Simulation summary

| Compound | Case | Functional | Remark | Result |
|---|---|---|---|---|
| Ge(100)-(2×1):H with one H per dimer atom | reaction Ge-H* + SiMe3(NMe2) → Ge-NMe2* + SiHMe3 (SiMe3(NMe2) = (dimethylamino)trimethylsilane), 1.28 nm² cell, gas at 10 Pa | transition-state theory on r2SCAN+rVV10 | this method missed its lab check on sticking probabilities; with estimated vibrations | log10 of the net rate per site in s⁻¹ at 150 °C, ignoring competing reactions -16.6; log10 of the net rate per site in s⁻¹ at 250 °C, ignoring competing reactions -13.8; log10 of the net rate per site in s⁻¹ at 350 °C, ignoring competing reactions -11.9; log10 of the net rate per site in s⁻¹ at 450 °C, ignoring competing reactions -10.4 |
| bare Ru(0001) | reaction [C2H5O]* + HfCl4 → Cl* + [C2H5O]HfCl3 at a full inhibitor layer of ethanol (bound by EtOH → C2H5O* + ½ H2; 5.7 per nm²), 1.57 nm² cell, gas at 10 Pa | transition-state theory on rev-vdW-DF2//r2SCAN+rVV10 | not checked against measurements; a lower path may exist; from a constrained structure, not a true saddle; the separated products may be too high; the top may be a constrained point on the way into the layer; with estimated vibrations | log10 of the net rate per site in s⁻¹ at 150 °C, ignoring competing reactions -1.7; log10 of the net rate per site in s⁻¹ at 250 °C, ignoring competing reactions -1.5; log10 of the net rate per site in s⁻¹ at 350 °C, ignoring competing reactions -1.3 |
| bare Mo(110) | reaction Ru(EtCp)2 → Ru(EtCp)* + EtCp* (Ru(EtCp)2 = bis(ethylcyclopentadienyl)ruthenium) at a full inhibitor layer of acetic acid (bound by AcOH → C2H3O* + O* + ½ H2; 3.9 per nm²), 1.54 nm² cell, gas at 10 Pa | transition-state theory on r2SCAN+rVV10 | not checked against measurements; a product has no bond to the surface, and might desorb; from a constrained structure, not a true saddle; its electronic state is in doubt; the product can fall back, so it assumes a further step that takes 1 s; the top may be a constrained point on the way into the layer; with estimated vibrations | log10 of the net rate per site in s⁻¹ at 150 °C, ignoring competing reactions -18.4; log10 of the net rate per site in s⁻¹ at 250 °C, ignoring competing reactions -15.2; log10 of the net rate per site in s⁻¹ at 350 °C, ignoring competing reactions -14.3 |
| Cu(111) (clean surface) | reaction RuCp2 → C10H9Ru* + H* (by C-H scission; RuCp2 = bis(cyclopentadienyl)ruthenium) at a full inhibitor layer of aniline (bound by aniline → C6H6N* + ½ H2; 5.4 per nm²), 1.48 nm² cell, gas at 10 Pa | transition-state theory on optB88-vdW//r2SCAN+rVV10 | not checked against measurements; a surface atom is drawn up, over an unknown barrier; from a constrained structure, not a true saddle; the final products' energy is unknown; with estimated vibrations | log10 of the net rate per site in s⁻¹ at 150 °C, ignoring competing reactions -29.9; log10 of the net rate per site in s⁻¹ at 250 °C, ignoring competing reactions -24.2; log10 of the net rate per site in s⁻¹ at 350 °C, ignoring competing reactions -20.2 |
| amorphous SiO₂ with 4.1 OH per 100 Å² of surface | reaction O-H* + Hf(NMe2)4 → O-Hf(NMe2)3* + HNMe2 (Hf(NMe2)4 = tetrakis(dimethylamido)hafnium) at a full inhibitor layer of trimethoxy(propyl)silane (bound by Si(nPr)(OMe)3 + H* → SiC5H13O2* + CH4O; 2.8 per nm²), less one molecule per cell,, 1.45 nm² cell, gas at 10 Pa | transition-state theory on HSE06-D3(BJ)//r2SCAN+rVV10 | not checked against measurements; one patch of a glass that a learned potential made; the slab has a lower form; with estimated vibrations | log10 of the net rate per site in s⁻¹ at 150 °C, ignoring competing reactions 3.9; log10 of the net rate per site in s⁻¹ at 250 °C, ignoring competing reactions 2.6; log10 of the net rate per site in s⁻¹ at 350 °C, ignoring competing reactions 1.5 |
| amorphous TiO₂ with 4.1 OH per 100 Å² of surface | reaction Hf(OiPr)4 → Hf(OiPr)3* + OiPr* (Hf(OiPr)4 = tetraisopropoxohafnium), 1.46 nm² cell, gas at 10 Pa | transition-state theory on rev-vdW-DF2//r2SCAN+rVV10 | this method missed its lab check on sticking probabilities; a lower path may exist; one patch of a glass that a learned potential made; the product can fall back, so it assumes a further step that takes 1 s | log10 of the net rate per site in s⁻¹ at 150 °C, ignoring competing reactions -4.7; log10 of the net rate per site in s⁻¹ at 250 °C, ignoring competing reactions -3.5; log10 of the net rate per site in s⁻¹ at 350 °C, ignoring competing reactions -3.3; log10 of the net rate per site in s⁻¹ at 450 °C, ignoring competing reactions -5.2 |
| TiN(100) (clean surface) | reaction Ru(tmm)(CO)3 → Ru(tmm)(CO)2* + CO* (Ru(tmm)(CO)3 = tricarbonyl(trimethylenemethane)ruthenium) at a full inhibitor layer of acetic acid (bound by AcOH → C2H3O2* + ½ H2; 5.6 per nm²), less one molecule per cell,, 1.78 nm² cell, gas at 10 Pa | transition-state theory on rev-vdW-DF2//r2SCAN+rVV10 | not checked against measurements; no saddle was found; the product can fall back, so it assumes a further step that takes 1 s; the products lie above the transition state; with estimated vibrations | log10 of the net rate per site in s⁻¹ at 150 °C, ignoring competing reactions -15.2; log10 of the net rate per site in s⁻¹ at 250 °C, ignoring competing reactions -14.9; log10 of the net rate per site in s⁻¹ at 350 °C, ignoring competing reactions -14.7 |
| a-Si₃N₄ with 4.3 NH₂/nm² and 4.3 NH/nm² | reaction [C5H9O2]* + Hf(NMe2)4 → NMe2* + [C5H9O2]Hf(NMe2)3 (Hf(NMe2)4 = tetrakis(dimethylamido)hafnium) at a full inhibitor layer of pivalic acid (bound by tBuCOOH + NH2* → C5H9O2* + NH3; 3.4 per nm²), less one molecule per cell,, 1.16 nm² cell, gas at 10 Pa | transition-state theory on rev-vdW-DF2//r2SCAN+rVV10 | not checked against measurements; from a constrained structure, not a true saddle; its edge-sharing tetrahedra may be unusually reactive; one patch of a glass that a learned potential made; the final products' energy is unknown; the slab has a lower form; with estimated vibrations | log10 of the net rate per site in s⁻¹ at 150 °C, ignoring competing reactions -44.5; log10 of the net rate per site in s⁻¹ at 250 °C, ignoring competing reactions -37.3; log10 of the net rate per site in s⁻¹ at 350 °C, ignoring competing reactions -32.4 |
| amorphous Al₂O₃ with 7.2 OH per 100 Å² of surface | reaction O-H* + Mo(MeCp)(CO)2(NO) → O-Mo(CO)2(NO)* + MeCpH (Mo(MeCp)(CO)2(NO) = dicarbonyl(methylcyclopentadienyl)(nitrosyl)molybdenum) at a full inhibitor layer of (dimethylamino)trimethylsilane (bound by SiMe3(NMe2) + H* → SiC3H9* + C2H7N; 2.7 per nm²), 1.11 nm² cell, gas at 10 Pa | transition-state theory on rev-vdW-DF2//r2SCAN+rVV10 | not checked against measurements; from a constrained structure, not a true saddle; one patch of a glass that a learned potential made; the slab has a lower form; with estimated vibrations | log10 of the net rate per site in s⁻¹ at 150 °C, ignoring competing reactions -25.4; log10 of the net rate per site in s⁻¹ at 250 °C, ignoring competing reactions -20.9; log10 of the net rate per site in s⁻¹ at 350 °C, ignoring competing reactions -17.8 |
| Si(100)-(2×1):Cl with one Cl per dimer atom | reaction Cl* + PH2(tBu) → PH(tBu)* + HCl (PH2(tBu) = (tert-butyl)phosphine), 1.18 nm² cell, gas at 10 Pa | transition-state theory on HSE06-D3(BJ)//r2SCAN+rVV10 | r2SCAN+rVV10 missed its lab check on sticking probabilities; a higher saddle may lie on the way; the saddle may be that of another motion | log10 of the net rate per site in s⁻¹ at 150 °C, ignoring competing reactions -10.0; log10 of the net rate per site in s⁻¹ at 250 °C, ignoring competing reactions -8.4; log10 of the net rate per site in s⁻¹ at 350 °C, ignoring competing reactions -7.2; log10 of the net rate per site in s⁻¹ at 450 °C, ignoring competing reactions -6.4 |
| W(110) (clean surface) | reaction Hf(OtBu)4 → Hf(OtBu)3* + OtBu* (Hf(OtBu)4 = tetrakis(tert-butoxo)hafnium) at a full inhibitor layer of bis(dimethylamino)dimethylsilane (bound by SiMe2(NMe2)2 → SiC4H12N* + C2H6N*; 1.3 per nm²), 1.48 nm² cell, gas at 10 Pa | transition-state theory on rev-vdW-DF2//r2SCAN+rVV10 | not checked against measurements; from a constrained structure, not a true saddle; the final products' energy is unknown; the inhibitors move aside, over an unknown barrier; with estimated vibrations | log10 of the net rate per site in s⁻¹ at 150 °C, ignoring competing reactions -38.7; log10 of the net rate per site in s⁻¹ at 250 °C, ignoring competing reactions -32.7; log10 of the net rate per site in s⁻¹ at 350 °C, ignoring competing reactions -28.6 |
| Cu2O(100) with 5.6 bridging OH per nm² (a model of copper's native oxide) | reaction Mo(C6H6)2 → C12H11Mo* + H* (by C-H scission), 1.43 nm² cell, gas at 10 Pa | transition-state theory on rev-vdW-DF2//r2SCAN+rVV10 | this method missed its lab check on sticking probabilities; a by-product's leaving isn't counted; a lower path may exist; a structure isn't fully relaxed; the product can fall back, so it assumes a further step that takes 1 s | log10 of the net rate per site in s⁻¹ at 150 °C, ignoring competing reactions -8.6; log10 of the net rate per site in s⁻¹ at 250 °C, ignoring competing reactions -6.9; log10 of the net rate per site in s⁻¹ at 350 °C, ignoring competing reactions -6.7; log10 of the net rate per site in s⁻¹ at 450 °C, ignoring competing reactions -7.4 |
| amorphous HfO2 with 6.7 OH per nm² | reaction CF3C2H4SH → C3H4F3S* + H* (by S-H scission), 1.19 nm² cell, gas at 10 Pa | transition-state theory on r2SCAN+rVV10 | this method missed its lab check on sticking probabilities; one patch of a glass that a learned potential made; the product can fall back, so it assumes a further step that takes 1 s; the product is barely a minimum; with estimated vibrations | log10 of the net rate per site in s⁻¹ at 150 °C, ignoring competing reactions -1.3; log10 of the net rate per site in s⁻¹ at 250 °C, ignoring competing reactions -3.8; log10 of the net rate per site in s⁻¹ at 350 °C, ignoring competing reactions -5.4; log10 of the net rate per site in s⁻¹ at 450 °C, ignoring competing reactions -6.6 |
| hydroxylated m-ZrO₂(-111) with 4.5 bridging OH/nm² | reaction [C2H3O2]* + MoCl5 → Cl* + [C2H3O2]MoCl4* at a full inhibitor layer of acetic acid (bound by AcOH + OH* → C2H3O2* + H2O; 4.5 per nm²), less one molecule per cell,, 1.33 nm² cell, gas at 10 Pa | transition-state theory on rev-vdW-DF2//r2SCAN+rVV10 | not checked against measurements; from a constrained structure, not a true saddle; in the adsorbed product the ligand only bridges to the surface; the product can fall back, so it assumes a further step that takes 1 s; the true top may be higher; with estimated vibrations | log10 of the net rate per site in s⁻¹ at 250 °C, ignoring competing reactions -5.9; log10 of the net rate per site in s⁻¹ at 400 °C, ignoring competing reactions -7.7; log10 of the net rate per site in s⁻¹ at 550 °C, ignoring competing reactions -8.8 |
| amorphous WO₃ with an OH density of 4.1 nm⁻², as a model of native W oxide | reaction Ru(tmm)(CO)3 → Ru(tmm)(CO)2* + CO (Ru(tmm)(CO)3 = tricarbonyl(trimethylenemethane)ruthenium) at a full inhibitor layer of (dimethylamino)trimethylsilane (bound by SiMe3(NMe2) + H* → SiC3H9* + C2H7N; 2.7 per nm²), less one molecule per cell,, 1.46 nm² cell, gas at 10 Pa | transition-state theory on r2SCAN+rVV10 | not checked against measurements; an unconfirmed saddle; one patch of a glass that a learned potential made; with estimated vibrations | log10 of the net rate per site in s⁻¹ at 150 °C, ignoring competing reactions -12.2; log10 of the net rate per site in s⁻¹ at 250 °C, ignoring competing reactions -9.9; log10 of the net rate per site in s⁻¹ at 350 °C, ignoring competing reactions -8.2 |
| amorphous Ta₂O₅ with 4.7 OH per 100 Å² of surface | reaction Ru(tmm)(CO)3 → Ru(tmm)(CO)2* + CO (Ru(tmm)(CO)3 = tricarbonyl(trimethylenemethane)ruthenium) at a full inhibitor layer of trimethoxy(propyl)silane (bound by Si(nPr)(OMe)3 + H* → SiC5H13O2* + CH4O; 1.6 per nm²), 1.27 nm² cell, gas at 10 Pa | transition-state theory on rev-vdW-DF2//r2SCAN+rVV10 | not checked against measurements; an unconfirmed saddle; one patch of a glass that a learned potential made; the slab has a lower form; with estimated vibrations | log10 of the net rate per site in s⁻¹ at 150 °C, ignoring competing reactions -14.6; log10 of the net rate per site in s⁻¹ at 250 °C, ignoring competing reactions -12.0; log10 of the net rate per site in s⁻¹ at 350 °C, ignoring competing reactions -10.2 |